Relaxed structures from a DFT study of the gas-phase ligand exchange Ir(acac)(CO)2 + AlH(CH3)2 → IrH(CO)2 + Al(acac)(CH3)2; acac: acetylacetonate

They can include metastable forms and fragments. Learned potentials proposed many of the starting structures.

The products' complex (1 Al, 9 C, 14 H, 1 Ir and 4 O atoms, singlet), relaxed in ωB97X-D3(BJ):
29
pbc="F F F"
Ir 0.815 1.925 -0.661
C -2.483 -2.035 -0.168
H -2.816 -1.896 -1.208
H -2.01 -3.028 -0.109
H -3.35 -1.998 0.503
C -1.448 -0.983 0.144
O -0.438 -1.006 -0.635
C -1.676 -0.126 1.23
H -2.558 -0.378 1.819
C -0.942 0.973 1.738
C -1.326 1.508 3.098
H -0.473 1.355 3.778
H -1.496 2.593 3.029
H -2.212 1.015 3.518
O 0.017 1.601 1.2
C 1.766 2.264 -2.201
O 2.378 2.466 -3.147
C -0.926 1.834 -1.565
O -1.889 1.699 -2.155
Al 1.313 -0.506 -0.812
C 1.88 -0.981 -2.624
H 1.191 -0.599 -3.397
H 1.927 -2.078 -2.743
H 2.884 -0.589 -2.859
C 2.253 -1.12 0.793
H 2.234 -2.222 0.875
H 3.311 -0.81 0.784
H 1.802 -0.709 1.712
H 2.272 1.832 0.064

The products' complex (1 Al, 9 C, 14 H, 1 Ir and 4 O atoms, singlet), relaxed in ωB97X-D3(BJ):
29
pbc="F F F"
Ir 0.734 0.811 -1.888
C 1.015 -3.426 -0.99
H 1.062 -3.57 -2.08
H 2.048 -3.459 -0.612
H 0.436 -4.236 -0.53
C 0.45 -2.056 -0.692
O 1.069 -1.116 -1.273
C -0.673 -1.976 0.166
H -1.113 -2.943 0.41
C -1.282 -0.889 0.808
C -2.52 -1.146 1.633
H -2.325 -0.834 2.671
H -3.331 -0.508 1.251
H -2.837 -2.196 1.616
O -0.909 0.33 0.805
C -1.181 0.515 -2.212
O -2.309 0.432 -2.33
C 0.707 2.569 -2.435
O 0.712 3.666 -2.761
Al 0.473 1.486 0.489
C 1.996 0.869 1.553
H 1.773 0.899 2.635
H 2.887 1.498 1.385
H 2.278 -0.166 1.299
C -0.248 3.302 0.611
H 0.491 4.063 0.306
H -1.142 3.444 -0.02
H -0.541 3.536 1.649
H 2.28 1.102 -1.465
